Calculated properties

tetragonal IrCuAgF₆ (space group P4₂nm, tetragonal) by r²SCAN → plasma frequency 0.49 eV, rms Fermi velocity 0.59 ×10⁵ m/s, resistivity times mean free path 132 ×10⁻¹⁶ Ω m², lowest plasma frequency 0.28 eV, highest plasma frequency 0.56 eV, resistivity times mean free path along best axis 100 ×10⁻¹⁶ Ω m²
Lu3Ir2Hg (space group P4/mmm) by r²SCAN → plasma frequency 4.69 eV, rms Fermi velocity 6.25 ×10⁵ m/s, resistivity times mean free path 15.6 ×10⁻¹⁶ Ω m², lowest plasma frequency 4.45 eV, highest plasma frequency 4.81 eV, resistivity times mean free path along best axis 14.8 ×10⁻¹⁶ Ω m²
monoclinic Mo₂Ti₄Si₃C₃ (space group C2/c, monoclinic) by r²SCAN → plasma frequency 3.29 eV, rms Fermi velocity 3.39 ×10⁵ m/s, resistivity times mean free path 16.7 ×10⁻¹⁶ Ω m², lowest plasma frequency 2.56 eV, highest plasma frequency 3.67 eV, resistivity times mean free path along best axis 14.0 ×10⁻¹⁶ Ω m²
tetragonal Sn₈AlLa₂ (space group P4/mmm, tetragonal) by r²SCAN → plasma frequency 5.49 eV, rms Fermi velocity 8.08 ×10⁵ m/s, resistivity times mean free path 14.3 ×10⁻¹⁶ Ω m², lowest plasma frequency 4.53 eV, highest plasma frequency 5.91 eV, resistivity times mean free path along best axis 13.0 ×10⁻¹⁶ Ω m²
monoclinic ScY₄La (space group C2/m, monoclinic) by r²SCAN → plasma frequency 1.85 eV, rms Fermi velocity 1.92 ×10⁵ m/s, resistivity times mean free path 29.5 ×10⁻¹⁶ Ω m², lowest plasma frequency 1.31 eV, highest plasma frequency 2.51 eV, resistivity times mean free path along best axis 17.1 ×10⁻¹⁶ Ω m²
La2MnIr3Ge4 (space group P-4m2) by r²SCAN → plasma frequency 2.87 eV, rms Fermi velocity 3.26 ×10⁵ m/s, resistivity times mean free path 21.9 ×10⁻¹⁶ Ω m², lowest plasma frequency 1.19 eV, highest plasma frequency 3.42 eV, resistivity times mean free path along best axis 15.9 ×10⁻¹⁶ Ω m²
orthorhombic RhCe₂N₃ (space group Immm, orthorhombic) by r²SCAN → plasma frequency 1.83 eV, rms Fermi velocity 1.93 ×10⁵ m/s, resistivity times mean free path 30.9 ×10⁻¹⁶ Ω m², lowest plasma frequency 0.43 eV, highest plasma frequency 2.27 eV, resistivity times mean free path along best axis 19.8 ×10⁻¹⁶ Ω m²
orthorhombic GaCa₃Ge₃ (space group Imm2, orthorhombic) by r²SCAN → plasma frequency 3.14 eV, rms Fermi velocity 5.04 ×10⁵ m/s, resistivity times mean free path 27.3 ×10⁻¹⁶ Ω m², lowest plasma frequency 1.79 eV, highest plasma frequency 4.21 eV, resistivity times mean free path along best axis 15.1 ×10⁻¹⁶ Ω m²
tetragonal Cu₂Y₃ (space group P4/mbm, tetragonal) by r²SCAN → plasma frequency 2.78 eV, rms Fermi velocity 2.69 ×10⁵ m/s, resistivity times mean free path 18.4 ×10⁻¹⁶ Ω m², lowest plasma frequency 2.71 eV, highest plasma frequency 2.93 eV, resistivity times mean free path along best axis 17.1 ×10⁻¹⁶ Ω m²
tetragonal AlIr₂Co₂Ti₂Mg (space group P4̄m2, tetragonal) by r²SCAN → plasma frequency 3.63 eV, rms Fermi velocity 4.99 ×10⁵ m/s, resistivity times mean free path 19.5 ×10⁻¹⁶ Ω m², lowest plasma frequency 3.62 eV, highest plasma frequency 3.66 eV, resistivity times mean free path along best axis 19.4 ×10⁻¹⁶ Ω m²
tetragonal InLaBa (space group P4/nmm, tetragonal) by r²SCAN → plasma frequency 2.10 eV, rms Fermi velocity 3.75 ×10⁵ m/s, resistivity times mean free path 45.5 ×10⁻¹⁶ Ω m², lowest plasma frequency 1.11 eV, highest plasma frequency 2.45 eV, resistivity times mean free path along best axis 33.8 ×10⁻¹⁶ Ω m²
rhombohedral Sc₂GeTe (space group R3m, rhombohedral) by r²SCAN → plasma frequency 1.86 eV, rms Fermi velocity 4.55 ×10⁵ m/s, resistivity times mean free path 69.0 ×10⁻¹⁶ Ω m², lowest plasma frequency 1.60 eV, highest plasma frequency 2.31 eV, resistivity times mean free path along best axis 53.0 ×10⁻¹⁶ Ω m²
tetragonal Cu₂Mg₆La (space group P4/mmm, tetragonal) by r²SCAN → plasma frequency 5.52 eV, rms Fermi velocity 7.01 ×10⁵ m/s, resistivity times mean free path 12.0 ×10⁻¹⁶ Ω m², lowest plasma frequency 4.63 eV, highest plasma frequency 5.92 eV, resistivity times mean free path along best axis 10.6 ×10⁻¹⁶ Ω m²
monoclinic Mn₅LiBr₁₂ (space group C2/m, monoclinic) by r2SCAN+U+rVV10 → plasma frequency 0.64 eV, rms Fermi velocity 1.04 ×10⁵ m/s, resistivity times mean free path 137 ×10⁻¹⁶ Ω m², lowest plasma frequency 0.26 eV, highest plasma frequency 0.89 eV, resistivity times mean free path along best axis 77.5 ×10⁻¹⁶ Ω m²
Fe2NbIn (space group P4/mmm) by r²SCAN → plasma frequency 2.48 eV, rms Fermi velocity 2.63 ×10⁵ m/s, resistivity times mean free path 23.8 ×10⁻¹⁶ Ω m², lowest plasma frequency 2.27 eV, highest plasma frequency 2.85 eV, resistivity times mean free path along best axis 19.4 ×10⁻¹⁶ Ω m²
tetragonal In₂Ni₈P (space group P4/mmm, tetragonal) by r²SCAN → plasma frequency 2.76 eV, rms Fermi velocity 2.62 ×10⁵ m/s, resistivity times mean free path 20.8 ×10⁻¹⁶ Ω m², lowest plasma frequency 2.30 eV, highest plasma frequency 2.96 eV, resistivity times mean free path along best axis 19.0 ×10⁻¹⁶ Ω m²